Crystal  Space group  Method  Result
tetragonal RbK2OI  P4/mmm  r²SCAN  formation energy from the elements -1.4 eV per atom
orthorhombic KCuMn<sub>3</sub>S<sub>4</sub>  Cmme  r²SCAN  magnetic moment per atom 0.0 μB/atom
tetragonal La<sub>4</sub>CuCd<sub>3</sub>  P4/mmm  r²SCAN  volume 29 Å³/atom
Sr2GdInTe4  I4/mmm  r²SCAN  largest site-resolved magnetic moment 7.06 Bohr magnetons; volume magnetization μ<sub>0M</sub> 0.00 T; energy of the lowest non-ferromagnetic order relative to the ferromagnetic state -8 meV per magnetic atom